Crystal	Case	Method	Remark	log₁₀(D_⊥ / cm² s⁻¹) of the defect at 300 °C, perpendicular to [-110]	Base-10 logarithm of the surface mass-transport coefficient δD in cm³ s⁻¹ across [-110] at 100 °C, stoichiometric material	Base-10 logarithm of the surface mass-transport coefficient δD in cm³ s⁻¹ across [-110] at 300 °C, stoichiometric material	Base-10 logarithm of the surface mass-transport coefficient δD in cm³ s⁻¹ across [-110] at 400 °C, stoichiometric material
Ru adatom on the mixed Al/Ru-terminated Ru2Al3(110) surface (Os2Al3 structure)	ideal cut	RPBE + transition-state theory with r2SCAN vibrations	the same calculation in r2SCAN missed its lab check on pure metals' adatoms; its lowest form is Ru on Al's site plus Al adatom; uses lower magnetic states in which it wasn't relaxed; this ideal face wouldn't be stable in equilibrium	-12.1	-44.9	-32.6	-29.2